Simulation summary

Within r2SCAN meta-GGA, cubic InAs (F-43m) (under a constant hydrostatic pressure of 4 GPa, in tension along [111], other stresses relaxed, stress and strain counted from the hydrostatic state) is found to have an ε_trans (⊥ load, ⊥ [1-10]) at ε_axial = +15% of -3.0 %, an ε_trans (⊥ load, ⊥ [1-10]) at ε_axial = +17.5% of -3.3 %, an ε_trans (⊥ load, ⊥ [1-10]) at ε_axial = +20% of -3.4 %, an ε_trans (⊥ load, ⊥ [1-10]) at ε_axial = +21.4% of -3.4 %, an ε_trans (⊥ load, ⊥ [1-10]) at ε_axial = +22.5% of -3.4 % and an ε_trans (⊥ load, ⊥ [1-10]) at ε_axial = +23.8% of -3.4 %.
Within PBEsol on rescaled r²SCAN geometries, a freestanding 1.03-nm-diameter nanowire oriented along the [2-1-10] direction of hexagonal Ti (P63/mmc) (14 atoms per repeat, 300 K, current along the wire) (remark: not checked against measurements; a lower magnetic state may have been missed) is found to have a conductance in the ballistic limit (Fermi energy shifted by -0.2 eV) of 9.49 G₀, a conductance in the ballistic limit (Fermi energy shifted by -0.1 eV) of 9.20 G₀, a conductance in the ballistic limit (Fermi energy shifted by +0.1 eV) of 8.94 G₀ and a conductance in the ballistic limit (Fermi energy shifted by +0.2 eV) of 10.3 G₀.
A Cl atom (bonded to Mo) of intact adsorbed MoO2Cl2 on bare hexagonal La2O3(0001) (coverage 0.83 per nm²) was studied in r²SCAN+rVV10, where its r(Cl-Mo) equals 2.31 Å and its height above the topmost non-hydrogen atom of the adsorbate-free surface equals 4.4 Å.
a single rhodium atom substituted into the copper lattice 2.1 Å beneath the (111) face was studied in RPBE on rescaled rev-vdW-DF2 geometries (remark: the same calculation in rev-vdW-DF2 missed its lab check on pure metals), where its E_sub (Rh replacing Cu, solid Rh and Cu as references) equals 0.03 eV and its energy of the impurity at this site relative to the same kind of site 4.1 Å deep (negative means more stable here) equals 0.15 eV.
The etch step (*Si)2(*SiCl)SiCl + ClF(g) → (*Si)2SiClF + *SiCl2 (ClF breaking the Si-Si dimer bond) on Si(100)-2×1 with the dangling bond of every dimer atom saturated by one Cl (1.18 nm² cell) was studied in r²SCAN+rVV10 (remark: its k-points omit Γ, so the gap may be too wide; the molecule's second half may instead land elsewhere or escape), where its calculated HOMO–LUMO gap of the thin slab with the reaction products adsorbed, including surface states equals 1.59 eV.
Within HSE06 hybrid DFT, C on Si's site near the interface of nitrided SiO2 on 4H-SiC(11-20) (3.7 Å into the 4H-SiC from interface 1, at a site bonded to 4 C) (remark: one site in one model) is found to have a net spin magnetic moment in charge state -2 of 0.00 μB, a shortest bond length of the C atom, to C, charge state -2 of 1.584 Å and an atomic charge of C in the intrinsic atomic orbital basis, charge state -2 of -0.26 e.
Within HSE06+D3(BJ)//r²SCAN+rVV10, a supported Bi_2 cluster on bare InP(110) (unreacted with the surface) (remark: the same calculation in r2SCAN+rVV10 missed its lab check) is found to have an energy of the non-flat (heaped or upright) geometry referenced to the flat-lying geometry of 1.03 eV.
A Ga atom (bonded to 5 O; 2.52 Å from the defect) at interstitial H (charge -1; as a hydroxyl; nearest metals Ga at 2.2 Å, Zn at 2.5 Å, Ga at 2.5 Å, Ga at 2.7 Å and Ga at 3.1 Å) in amorphous Ga-Zn oxide (Ga:Zn = 5:1) was studied in HSE06 on r²SCAN geometries (remark: such values missed their lab check; a learned potential made the glass; metals trap two of the electrons; includes a lasting rearrangement of the glass), where its ⁷¹Ga NMR quadrupolar coupling parameter C_Q equals -23.2 MHz.
Within r2SCAN meta-GGA, an O atom (neighbours Ga at 1.81 Å (which has 3 O), Ga at 1.88 Å (4 O), Ga at 2.07 Å (4 O); 1.85 Å from the defect) at an O vacancy holding one H (charge 0; as H on metal; the missing O was bonded to 1 In and 2 Ga; nearest metals Ga at 1.7 Å, In at 2.2 Å, Ga at 2.4 Å, Ga at 3.4 Å and Ga at 3.8 Å) in amorphous In-Ga-Zn oxide (In:Ga:Zn = 2:3:1) (remark: not checked against measurements; a learned potential made the glass; this form is never the stable one in HSE06) is found to have a ¹⁷O isotropic hyperfine coupling constant of -57.8 MHz, a ¹⁷O HFC tensor principal value of least magnitude of -44.5 MHz, an intermediate-magnitude principal value of the ¹⁷O hyperfine tensor of -45.3 MHz and a ¹⁷O HFC tensor principal value of greatest magnitude of -83.7 MHz.
Zn cluster with 4 atoms on Rh(111) (lowest heaped or upright form) was studied in DFT (PBEsol), where its closest Zn···Zn contact within the cluster equals 2.50 Å, its shortest distance to a surface Rh atom equals 2.47 Å, its Q_Bader of the cluster equals 0.78 e, its net spin magnetisation of the cluster by Hirshfeld partitioning equals 0.0 μB and its adhesion energy from a single-point free-cluster reference at the supported geometry (positive if bound) equals 5.94 eV.
Within r²SCAN ΔSCF on r²SCAN+rVV10 geometries, a Br atom (bonded to Br; accepting an H bond from O) of intact adsorbed Br2 on hydroxylated monoclinic HfO2(-111) surface (2.3 terminal OH/nm², 2.3 bridging OH/nm²) (coverage 0.76 per nm²) (remark: not checked against measurements) is found to have a ΔBE(Br 3d5/2) vs. Br bonded to Br in Br2(g) of -2.97 eV, an initial-state contribution to the Br 3d5/2 core-level shift relative to Br bonded to Br in gas-phase Br2 of -1.04 eV and a ΔBE_final-state(Br 3d5/2) relative to Br bonded to Br in Br2(g) of -1.93 eV.
The removal of one surface atom as H2O(g) on previously adsorbate-free (110) face of rutile-structure GeO2 loaded with 8.4 HCl per square nanometer (1.07 nm² cell) was studied in r²SCAN+rVV10 (remark: not checked against measurements; an upper bound; sensitive to the slab's thickness), where its ΔE_removal at the most favorable site found, with any ligands drawn from the surface equals 1.14 eV.
Within optB88-vdW//rev-vdW-DF2, TaBr5(ads) on TaSi2(10-12) with Si termination and a precoverage of 11.8 Si/nm² (1.53 nm² cell) (remark: the same calculation in rev-vdW-DF2 missed its lab check on clean surfaces) is found to have an adsorption energy ΔE_ads (exothermic negative) of -1.51 eV.
Mo in place of one Si atom 2.6 Å below the Si/Ti-terminated Ti5Si3(0001) surface was studied in rev-vdW-DF2, where its height of the molybdenum atom over the uppermost atoms of the pristine surface equals -2.50 Å, its off-site relaxation distance of molybdenum equals 0.23 Å, its Mo–Ti nearest-neighbour distance equals 2.57 Å, its Mo–Si nearest-neighbour distance equals 2.72 Å, its Bader effective charge of Mo equals -1.32 e and its greatest distance moved by a host atom equals 0.21 Å.
Within HSE06 on r²SCAN geometries, oxygen interstitial at the 30-degree Si-core basal-plane Shockley partial in hexagonal SiC (P63mc) (4H polytype, Burgers vector 1/3⟨1-100⟩, line along ⟨11-20⟩, glide plane (0001), core structure: glide set, with its core atoms paired along the line, one defect per 12.3 Å of line) (remark: the same calculation in r2SCAN missed its lab check in Si) is found to have a binding energy to the dislocation (positive = attractive) at a Fermi level 0.72 eV above the VBM of 2.54 eV and a binding energy to the dislocation (positive = attractive) at a Fermi level 2.96 eV above the VBM of 1.63 eV.
the gas-phase ligand exchange Pt(CH3)3Cp + AlCl3 → Pt(CH3)2CpCl + Al(CH3)Cl2 was studied in ωB97X-D3(BJ), where its ΔS_rxn at 298 K and 1 bar equals 6.2 J/(mol K) and its change in zero-point energy on reaction equals -2.4 kJ mol⁻¹.
A Mg–Y defect pair (Mg_Hf–Y_Zr) in HfZrO4 (Pc) (polar orthorhombic phase, Hf and Zr in alternate (001) planes, charge -1) was studied in r2SCAN meta-GGA (remark: such values missed their lab check), where its initial-state O 1s BE shift vs. pristine bulk (one atom, 1.2 Å from defect center) equals 2.12 eV, its initial-state O 1s BE shift vs. pristine bulk (one atom, 2.0 Å from defect center) equals 1.95 eV, its initial-state O 1s BE shift vs. pristine bulk (one atom, 2.1 Å from defect center) equals -0.58 eV, its initial-state O 1s BE shift vs. pristine bulk (one atom, 2.2 Å from defect center) equals -0.43 eV, its initial-state O 1s BE shift vs. pristine bulk (one atom, 2.7 Å from defect center) equals -0.43 eV and its initial-state O 1s BE shift vs. pristine bulk (one atom, 2.8 Å from defect center) equals -0.22 eV.
A Ge–vacancy defect pair (Ge_Al–V_N) in wurtzite AlN (P63mc) (net spin 0 μB at charge -2 and 1 μB at charge -3) was studied in DD-r²SCAN (remark: such values missed their lab check), where its free-to-bound emission linewidth at 0 K (hole capture in charge state -3) equals 0.45 eV.
A Pt atom (in C9H15Pt; bonded to 8 C) of the adsorbed product of the step Pt(MeCp)Me3 → C9H15Pt* + H* (Pt(MeCp)Me3 dissociates at a C-H bond of the ring's methyl) on (2×2) phase of fcc-site O on Pt(111) at 1/4 ML coverage (coverage 0.94 per nm²) was studied in r²SCAN ΔSCF on r²SCAN+rVV10 geometries (remark: not checked against measurements; the program warned about the relaxation's electronic state; the product may have lower forms; less sure for a transition metal in a compound), where its core-level Pt 4f7/2 binding-energy shift (relative to Pt bonded to 8 C in gaseous Pt(MeCp)Me3, after adding the adsorbate-free surface's work function) equals -0.05 eV, its initial-state part of the Pt 4f7/2 shift (relative to Pt bonded to 8 C in gaseous Pt(MeCp)Me3, after adding the adsorbate-free surface's work function) equals 2.16 eV and its final-state (screening) part of the Pt 4f7/2 shift (relative to Pt bonded to 8 C in gaseous Pt(MeCp)Me3, after adding the adsorbate-free surface's work function) equals -2.21 eV.
Within TASK on r²SCAN geometries, Zr-substituted GaAs (F-43m, 3.12% Zr occupancy on the Ga site, 6.9×10²⁰ cm⁻³) (periodic array of neutral dopants, at the undoped r2SCAN lattice, no spin-orbit coupling) (remark: not checked against measurements) is found to have a Zr-projected weight of the conduction-band edge of 0.0 % and a conduction band edge spin splitting (minority minus majority) of 0.007 eV.
interstitial Ga atom in the vicinity of the a-Al2O3/a-InGa3Zn2O8 interface (6.8 Å into the amorphous InGa3Zn2O8 from interface 1, bonded to 4 O at charge +3, bonded to 1 In + 3 O at charge +1) was studied in HISS (remark: one site in one model; shallow levels aren't counted), where its stable charge state at the VBM of amorphous InGa3Zn2O8 equals 3 e and its stable charge state at the CBM of amorphous InGa3Zn2O8 equals 1 e.
Within DD-PBE0 on HSE06 geometries, an Al–Y defect pair (Al_Si–Y_Hf) in hafnon (HfSiO4) (charge -1, spin 1/2, about Cs symmetry, nucleus: Al with 4 O at 1.70 to 1.79 Å, part of the defect, 1.79 Å from the atom with the most spin) (remark: the isotropic part lacks core polarization) is found to have an a_iso(²⁷Al) of -23.1 MHz and a ²⁷Al anisotropic hyperfine constant b (A∥ = a + 2b) of 1.51 MHz.
the rupture of the In–O linkage of In(OH)2(H2O)–OSi(OH)3 (a molecular model of indium silicate) on reaction with HCl in water (3 further explicit waters, etchant at 1 mol/L, its parts already together, a path on which the metal first binds the new group) was studied in ωB97M-V/SMD//B3LYP-D4 (remark: this method missed its lab check; includes the metal's uptake of water; the metal may hold too few waters; forms with a further bridge, which can be much lower, were left out), where its electronic energy ΔE of the prereaction complex referenced to the free reactants equals -150.4 kJ mol⁻¹, its ΔE‡_el (separated reactants → TS1, In-Cl bond formation) equals -131.6 kJ mol⁻¹, its electronic energy of the first intermediate (bond intact, new non-water ligand on the metal) relative to the separated reactants equals -168.8 kJ mol⁻¹, its electronic energy of the second transition state (2 hydrogen transfers) with respect to the isolated reactants equals -125.9 kJ mol⁻¹, its electronic energy change from separated reactants to the second intermediate, in which the metal has gained a ligand other than water and the bond is still intact equals -147.7 kJ mol⁻¹ and its E_elec(TS3, In–O cleavage) − ΣE_elec(isolated reactants) equals -137.0 kJ mol⁻¹.
A Zn atom (bonded to 4 O at 1.89 to 2.08 Å) in amorphous In-Ga-Zn oxide (In:Ga:Zn = 5:1:6) (defect-free, quenched sample 6) was studied in HSE06 on r²SCAN geometries (remark: such values missed their lab check; a learned potential made the glass), where its QCC C_Q for Zn-67 equals 18.1 MHz.